Crystal; System; Functional; Remark; Result
C on O's site with added H near the interface of amorphous SiO2 on amorphous InGaZnO4; 2.5 Å into the amorphous InGaZnO4 from interface 2; HISS; "one site in one model; a metastable level in HSE06; the glass itself may hold the carrier; the passivant doesn't stay bonded at the defect; includes a wider rearrangement of the stack; an unsure charge correction; its depth differs with its charge; the same calculation in HSE06 missed its lab check"; thermodynamic transition level ε(+6/+5) relative to the valence band maximum of amorphous InGaZnO4 2.88 eV
In on Hf's site near the interface of amorphous HfO2 on amorphous InGaZnO4; 2.1 Å into the amorphous HfO2 from interface 1, at a site bonded to 7 O; DFT-r2SCAN; "one site in one model; a metastable level in HSE06; the same calculation in HSE06 missed its lab check"; thermodynamic transition level ε(0/-1) relative to the valence band maximum of amorphous InGaZnO4 0.62 eV
O vacancy with added N near the amorphous Al2O3/amorphous InGaZnO4 interface; 6.6 Å into the a-InGaZnO4 from interface 2; DFT-HSE06; "one site in one model; a metastable level; includes a wider rearrangement of the stack; this method missed its lab check"; thermodynamic transition level ε(0/-1) relative to the valence band maximum of amorphous InGaZnO4 1.01 eV